Simulation summary

| Formula | Space group | Theory | Volume [Å³/atom] |
|---|---|---|---|
| AgLa2As | Cmcm | DFT-r2SCAN | 30.3 |
| AgPt8 | P-31m | DFT-r2SCAN | 15.4 |
| InAg2Au | I4/mmm | DFT-r2SCAN | 18.4 |
| Ga4Al3InAs6Sb2 | Cm | DFT-PBEsol | 24.9 |
| ZrHfCl4Br4 | P2 | rev-vdW-DF2 | 29.9 |
| Ac4KCs3Cl16 | R-3m | PET-MAD-S 1.6 (machine-learned potential) | 33.6 |
| CuBaO2 | P21/m | MACE-MPA-0 (machine-learned potential) | 17.0 |
| Zr2N2O | I4/mmm | DFT-HSE06 | 17.6 |
| Cd2SeTe | Cm | PET-MAD-S 1.6+D3(BJ) (machine-learned potential) | 31.4 |
| PbZrCa2O6 | R3 | DFT-HSE06 | 13.6 |
| AlCuPtTi | F-43m | DFT-PBEsol | 14.1 |
| Tl3Ti2Ta3 | Amm2 | DFT-PBEsol | 18.7 |
| Rh8IrRuV2 | C2/m | DFT-PBEsol | 13.4 |
| AlIn3P2SbAs | Cm | DFT-PBEsol | 26.8 |
| Al4RhIr3 | I4/mmm | DFT-r2SCAN | 13.4 |
| Pd3C | P6322 | TM | 12.9 |
| Ca6SeTe2S3 | C2 | DFT-PBEsol | 25.8 |
| CdSiP2 | I-42d | DFT-r2SCAN | 21.2 |
| AuAg3Pd20 | I4/mmm | DFT-PBEsol | 14.9 |
| Y2BaO4 | Fd-3m | AM05 | 17.3 |
| Pt3Ca4 | R-3m | DFT-PBEsol | 23.1 |
| Hf8TeSeS2 | Imm2 | DFT-r2SCAN | 20.8 |
| Zn5AuNi6 | P2/m | MACE-MPA-0 (machine-learned potential) | 12.5 |
| Mo2C | Pnnm | PET-OMat-S (machine-learned potential) | 12.5 |